Calculated properties

r²SCAN+rVV10 with HSE06 band edges run on film of hexagonal Mg(0001) on hexagonal SrTa4O11(10-12) (remark: this method failed a lab check: a barrier's change between two metals on one substrate) finished: electron barrier = 0.35 eV, hole barrier = 4.56 eV
r²SCAN+rVV10 run on W(110) on ZrC(110) (rock salt structure) finished: spacing = 1.65 Å
DFT-r2SCAN run on crystalline Ag on amorphous HfO2 with 4.5 O/nm² between them (remark: a learned potential made the glass; this method failed its lab check) finished: effective work function = 6.212 eV
r²SCAN+rVV10 with HSE06 band edges run on vertical MoTeSe/GeSe heterostructure of monolayers (remark: this method failed a lab check: barrier for holes) finished: hole barrier from the lower sheet into the upper = 0.728 eV
r²SCAN+rVV10 run on film of tetragonal NbP(103) on rhombohedral YOF(0001) finished: shortest distance across = 2.12 Å, interface dipole = 1.26 eV
DFT-r2SCAN run on Sm on GaN(10-10) finished: interface energy = -1.79 J/m²
r²SCAN+rVV10 run on film of cubic LaPt2(100) on tetragonal Ba2Nb5O9(001) finished: work of separation = 1.83 J/m², shortest distance across = 2.42 Å, contact potential = -0.70 eV
r²SCAN+rVV10 run on film of trigonal MgCl2(0001) on orthorhombic PbO(100) finished: work of separation = 0.19 J/m², shortest distance across = 3.71 Å, interface dipole = -0.10 eV
r²SCAN with HSE06 band edges run on AlBa gate electrode on a-ZrO2 (remark: a learned potential made the glass; doubtful) finished: hole barrier = 4.349 eV
r²SCAN with HSE06 band edges run on crystalline Nb gate electrode on a-HfO2, with 2 interfacial O atoms per nm² (remark: a learned potential made the glass; doubtful) finished: hole barrier = 4.224 eV
DFT-r2SCAN run on ZnO(000-1) covered by Rh3Te2 finished: interface energy = 1.22 J/m²
r²SCAN+rVV10 run on film of zircon-type ZrSiO4(100) on cubic TaC(100) (remark: this method missed its lab check) finished: static permittivity of the film's bulk crystal along the normal = 12.5, electronic permittivity of the film's bulk crystal along the normal = 3.83
r²SCAN+rVV10 run on film of tetragonal AlInP2(100) [zincblende (110)] on tetragonal InGaP2(100) [zincblende (110)] finished: work of separation = 2.09 J/m², shortest distance across = 2.36 Å, interface dipole = -0.12 eV
r²SCAN+rVV10 run on film of tetragonal Pd4S(110) on monoclinic Ca3V2O8(100) (remark: this method failed a lab check: work of separation) finished: work of separation = 1.23 J/m²
r²SCAN+rVV10 with HSE06 band edges run on Fm-3m Al(111) on P-3m1 HfS2(0001) (remark: this method failed a lab check: a barrier's change between two metals on one substrate) finished: electron barrier = 0.24 eV, hole barrier = 1.60 eV
DFT-r2SCAN run on TiSi(111)/Si(001) contact with As dopant atoms on interfacial Si sites, 0.56×10¹⁴ cm⁻² (remark: an idealized interface; this method failed its lab check) finished: segregation energy (from the interior of Si) = -0.86 eV, segregation energy (from the interior of TiSi) = -0.63 eV, shift of the electron barrier (doped less clean) = 0.00 eV